First-principles data

tetragonal CsAcF4 [No. 123], +3% uniaxial strain along [001] | PBEsol | low-frequency dielectric constant: 8
orthorhombic HfNbCN [No. 51] | r2SCAN | crystallographic density Dx: 10.73 g cm⁻³ | average nearest-neighbor distance: 2.209 Å | lattice parameter along the a axis: 5.410 Å | lattice parameter b: 3.159 Å | c-axis lattice parameter: 5.386 Å | mean distance d_avg of the 6 nearest atoms from the Nb site: 2.260 Å
tetragonal ZrPd8 [No. 139] | EAM (force field) | VRH shear modulus G: 34.52 GPa | VRH Young's modulus: 96.29 GPa | C11: 215.2 GPa | C12: 104.7 GPa | C13: 139.9 GPa | C33: 172.2 GPa
trigonal KCdSbCl6 [No. 149], -1% biaxial strain in the (0001) plane | r2SCAN | out-of-plane strain normal to (0001): 1.646 %
hexagonal Mg2RuIn [No. 194] | MACE-MPA-0 (machine-learned potential) | B0: 71 GPa
Ca2AuGa3 [Cm] | PBEsol | lowest ω_opt(Γ) (< 0 if imaginary): 71.67 cm⁻¹ | electron-phonon coupling strength λ: 0.359 | 300 K electron mean free path: 7.450 nm
orthorhombic V2Ag3Au5 [No. 38] | BEEF-vdW | volume: 18 Å³ per atom
RbVCl3 [P63/mmc] | WC (remark: not the ground state; doubtful: it includes the strain energy of another functional's geometry) | formation energy from the elements: -1.6 eV/atom